Calculated properties

An O atom (bonded to 2 In and 1 Ga; to 3 In and 1 Ga without the defect; 3.45 Å from the defect) at an O vacancy (charge 0; the missing O was bonded to 3 In; nearest metals In at 1.7 Å, In at 2.1 Å, In at 2.4 Å, Ga at 2.9 Å and Ga at 3.5 Å) in a-InGaZnO<sub>4</sub> (cooling rate 3 K/ps) was studied in r²SCAN (remark: not checked against measurements; a learned potential made the glass; with the core hole its sign may differ), where its O 1s BE shift (initial state only) vs. mean O BE of the defect-free film equals -0.33 eV and its initial-state O 1s core-level shift (CLS) from the same atom's binding energy in the pristine structure equals -0.32 eV.